Calculated properties

At the hybrid DFT (HSE06) level, Ca on Ga's site next to In on Ga's site in β-Ga2O3 (C2/m) (charge 0, spin 1/2, on the Ga site with 6 O at a mean 2.00 Å and the Ga site with 6 O at a mean 2.00 Å, about C1 symmetry, nucleus: In with 6 O at 2.08 to 2.21 Å, part of the defect, 5.03 Å from the atom with the most spin) (remark: the isotropic part lacks core polarization) shows a smallest-magnitude principal value of the ¹¹⁵In hyperfine tensor of -2.23 MHz, an indium-115 hyperfine tensor eigenvalue with the second-largest absolute value of -2.92 MHz and a largest-magnitude principal component of the indium-115 hyperfine interaction of -2.93 MHz.

According to hybrid DFT (HSE06), a nearest-neighbor Li_Zn–Mg_Zn pair in InGaZnO4 (P2/m, monoclinic) (Ga and Zn ordered in rows, charge 0, spin 1/2, about C1 symmetry, nucleus: In with 6 O at 2.14 to 2.26 Å, 3.11 Å from the atom with the most spin) (remark: the isotropic part lacks core polarization) has a smallest-magnitude principal value of the ¹¹⁵In hyperfine tensor of -14.7 MHz, an indium-115 hyperfine tensor eigenvalue with the second-largest absolute value of -15.0 MHz and a largest-magnitude principal component of the indium-115 hyperfine interaction of -16.4 MHz.

According to hybrid DFT (HSE06), As_O in bixbyite In2O3 (Ia-3, cubic) (charge +2, spin 1/2, about C1 symmetry, nucleus: In with 5 O at 2.09 to 2.24 Å and 1 As at 2.76 Å, 2.76 Å from the atom with the most spin) (remark: this charge is never the stable one; the isotropic part lacks core polarization) has a smallest-magnitude principal value of the ¹¹⁵In hyperfine tensor of -27.9 MHz, an indium-115 hyperfine tensor eigenvalue with the second-largest absolute value of 28.7 MHz and a largest-magnitude principal component of the indium-115 hyperfine interaction of -30.8 MHz.